Crystal, Case, Functional, Remark, Result
"reaction SiF3-OSn(OH)3 + H3PO4 (aqueous Si–O cleavage, Sn silicate cluster model)", "3 added explicit waters, c(etchant) = 1 mol/L, along the associative path", r²SCAN-D4/SMD//B3LYP-D4, "this method missed its lab check; includes the metal's uptake of water; the metal may hold too few waters; forms with a further bridge, which can be much lower, were left out", Gibbs energy of the third reaction intermediate (adduct) minus the summed Gibbs energies of the individual reactants at 25 °C -51.8 kJ mol⁻¹; free energy of the adduct INT4 relative to the isolated reactants at 25 °C -47.4 kJ mol⁻¹; free energy of TS5 (Si-O bond breaking) at 25 °C with respect to the separated reactants -23.3 kJ mol⁻¹; free energy of the product complex with respect to the isolated reactants at 25 °C -46.8 kJ mol⁻¹
Si–N bond cleavage in the silicon nitride cluster model Si(NH2)(OH)2-NHSiH3 by HF with H3PO4 in aqueous solution, "3 additional explicit water molecules, 1 M preassociated etchant, associative pathway", PBE0-D3(BJ)/SMD//B3LYP-D4, this method missed its lab check, Gibbs energy of the third reaction intermediate (adduct) minus the summed Gibbs energies of the individual reactants at 25 °C -64.5 kJ mol⁻¹; ΔG(isolated reactants → TS4 with 3 H transfers) at 25 °C -18.1 kJ mol⁻¹; free energy of the adduct INT4 relative to the isolated reactants at 25 °C -16.3 kJ mol⁻¹; free energy of TS5 (Si-O bond breaking) at 25 °C with respect to the separated reactants -10.0 kJ mol⁻¹; Gibbs energy change from the separated reactants to the fifth intermediate (adduct) at 25 °C -56.7 kJ mol⁻¹; free energy of the product complex with respect to the isolated reactants at 25 °C -85.8 kJ mol⁻¹